First-principles data

According to r2SCAN meta-GGA, WAl$_5$ in P6$_3$22 (-0.8% uniaxial deformation along [0001]) has a V/N of 15.0 Å³/atom.